Simulation summary

Q: What does LAK on r2SCAN geometries give for an O atom (bonded to 2 In and 1 Zn; 3.86 Å from the defect) at an O vacancy holding one H (charge -1; as H on metal; the missing O was bonded to 2 Ga and 1 Zn; nearest metals Zn at 1.6 Å, Ga at 1.8 Å, Ga at 1.9 Å, Zn at 3.2 Å and In at 3.3 Å) in amorphous InGaZnO<sub>4</sub> (a-InGaZnO<sub>4</sub>) (remark: such values missed their lab check; a learned potential made the glass; it may ionize in a larger cell; metals trap two of the electrons, and in HSE06 such forms are almost never as stable as charge +1)?
A: The C_Q(¹⁷O) is 3.69 MHz.